Calculated properties

At the r²SCAN level, an In atom (bonded to 6 O; to 5 O without the defect; 3.32 Å from the defect) at interstitial H (charge +1; as a hydroxyl; nearest metals Zn at 2.3 Å, In at 2.6 Å, Ga at 2.7 Å, In at 2.7 Å and In at 2.9 Å) in amorphous multicomponent oxide with In, Ga and Zn cations in a mole ratio of 4:1:1 (remark: not checked against measurements; a learned potential made the glass; includes a lasting rearrangement of the glass; without the cell's charged background, about 0.2 eV higher per unit of positive charge; with the core hole its sign may differ) shows an In 1s binding energy shift without final-state effects, relative to the In average in the defect-free film of 0.36 eV and an In 1s binding energy shift in the initial-state approximation, relative to the same atom without the defect of 0.27 eV.
At the r²SCAN level, an In atom (bonded to 4 O and 1 H; to 5 O without the defect; 2.32 Å from the defect) at an O vacancy holding two H (charge +2; as one H on metal and a hydroxyl; the missing O was bonded to 4 In; nearest metals In at 2.3 Å, In at 2.3 Å, In at 2.3 Å, In at 2.6 Å and Ga at 3.6 Å) in InGaZnO4 in a low-density amorphous state at 5.53 g/cm³ (remark: not checked against measurements; a learned potential made the glass; without the cell's charged background, about 0.2 eV higher per unit of positive charge; with the core hole its sign may differ) shows an In 1s binding energy shift without final-state effects, relative to the In average in the defect-free film of 0.52 eV and an In 1s binding energy shift in the initial-state approximation, relative to the same atom without the defect of 0.72 eV.
At the r²SCAN level, an In atom (bonded to 5 O; to 6 O without the defect; 3.31 Å from the defect) at interstitial H (charge +1; as a hydroxyl; nearest metals Ga at 2.4 Å, Zn at 2.5 Å, Ga at 3.2 Å, In at 3.3 Å and In at 3.6 Å) in amorphous multicomponent oxide with In, Ga and Zn cations in a mole ratio of 1:1:2 (remark: not checked against measurements; a learned potential made the glass; without the cell's charged background, about 0.2 eV higher per unit of positive charge; with the core hole its sign may differ) shows an In 1s binding energy shift without final-state effects, relative to the In average in the defect-free film of 0.03 eV and an In 1s binding energy shift in the initial-state approximation, relative to the same atom without the defect of 0.26 eV.
At the r²SCAN level, an In atom (neighbours O at 2.07, 2.10, 2.18, 2.20, 2.35 and 2.49 Å; nearest metal In at 2.94 Å; 3.03 Å from the defect) at interstitial H (charge +1; as a hydroxyl; nearest metals In at 2.6 Å, In at 2.6 Å, In at 2.9 Å, In at 3.0 Å and In at 3.2 Å) in am-In2O3 (remark: not checked against measurements; a learned potential made the glass; without the cell's charged background, about 0.2 eV higher per unit of positive charge; with the core hole its sign may differ) shows an In 1s binding energy shift without final-state effects, relative to the In average in the defect-free film of 0.36 eV and an In 1s binding energy shift in the initial-state approximation, relative to the same atom without the defect of 0.44 eV.
At the r²SCAN level, an In atom (bonded to 6 O; 3.83 Å from the defect) at interstitial H (charge -1; as a hydroxyl; nearest metals Zn at 2.7 Å, Ga at 2.7 Å, Zn at 2.7 Å, In at 2.8 Å and In at 3.0 Å) in amorphous multicomponent oxide with In, Ga and Zn cations in a mole ratio of 4:2:3 (remark: not checked against measurements; a learned potential made the glass; metals trap two of the electrons, and in HSE06 such forms are almost never as stable as charge +1; includes a lasting rearrangement of the glass; without the cell's charged background, about 0.2 eV higher per unit of positive charge; with the core hole its sign may differ) shows an In 1s binding energy shift without final-state effects, relative to the In average in the defect-free film of -0.29 eV and an In 1s binding energy shift in the initial-state approximation, relative to the same atom without the defect of -0.06 eV.
According to r²SCAN, an In atom (bonded to 5 O; 3.84 Å from the defect) at an O vacancy holding one H (charge +1; as H on metal; the missing O was bonded to 1 In and 3 Zn; nearest metals Zn at 1.9 Å, Zn at 2.0 Å, In at 2.4 Å, Zn at 2.8 Å and Zn at 3.1 Å) in amorphous indium-zinc oxide (1:5 In:Zn) (remark: not checked against measurements; a learned potential made the glass; without the cell's charged background, about 0.2 eV higher per unit of positive charge; with the core hole its sign may differ) has an In 1s binding energy shift without final-state effects, relative to the In average in the defect-free film of 0.60 eV and an In 1s binding energy shift in the initial-state approximation, relative to the same atom without the defect of 0.02 eV.
At the r²SCAN level, an In atom (bonded to 5 O; 3.83 Å from the defect) at interstitial H (charge -1; as H on metal; nearest metals In at 1.7 Å, Zn at 2.3 Å, Ga at 3.0 Å, In at 3.4 Å and In at 3.4 Å) in amorphous In-Ga-Zn oxide (In:Ga:Zn = 2:1:1) (remark: not checked against measurements; a learned potential made the glass; usually not the lowest form at this charge; without the cell's charged background, about 0.2 eV higher per unit of positive charge; with the core hole its sign may differ) shows an In 1s binding energy shift without final-state effects, relative to the In average in the defect-free film of -0.01 eV and an In 1s binding energy shift in the initial-state approximation, relative to the same atom without the defect of -0.22 eV.
At the r²SCAN level, an In atom (bonded to 5 O; 2.85 Å from the defect) at interstitial H (charge -1; as a hydroxyl; nearest metals Ga at 2.6 Å, Ga at 2.6 Å, In at 2.8 Å, Ga at 3.1 Å and Ga at 3.1 Å) in amorphous indium-gallium oxide (1:5 In:Ga) (remark: not checked against measurements; a learned potential made the glass; metals trap two of the electrons, and in HSE06 such forms are almost never as stable as charge +1; without the cell's charged background, about 0.2 eV higher per unit of positive charge; with the core hole its sign may differ) shows an In 1s binding energy shift without final-state effects, relative to the In average in the defect-free film of 0.68 eV and an In 1s binding energy shift in the initial-state approximation, relative to the same atom without the defect of 0.32 eV.